First-principles data

Ba2MgB2S6 (C2/m, monoclinic) was studied in r²SCAN, where its modulus of rigidity equals 18.7 GPa, its elastic modulus equals 49.3 GPa, its Poisson's ratio ν equals 0.32, its density equals 3.41 g/cm^3, its bulk modulus equals 41.3 GPa and its universal elastic anisotropy index equals 5.3.
Within r2SCAN+rVV10, Rb2RuCl5F (I4mm) is found to have a nearest-neighbour Ru–F distance of 1.90 Å, a nearest-neighbour Ru–Cl distance of 2.28 Å and a nearest-neighbour Rb–Cl distance of 3.40 Å.
Within r2SCAN+rVV10, C13H10CrO5 (P-1) is found to have an average volume per atom of 9.9 Å3/atom.
Within r2SCAN+rVV10, La5AlSe4 (I4/m, tetragonal) is found to have a number of electrons in occupied 4p states per Se atom of 4.5 and a barycentre of the filled part of the Se 4p band referenced to the Fermi energy of -4.18 eV.